With PBEsol, we obtain for Ni8W (I4/mmm) a C33 of 331.4 GPa, a C44 of 148.8 GPa, a polycrystalline Poisson's ratio ν (Hill average) of 0.317, a longitudinal wave velocity of the polycrystalline aggregate of 5.902 km s⁻¹, a vt (polycrystal) of 3.055 km s⁻¹ and an elastic Debye temperature θD of 459.7 K.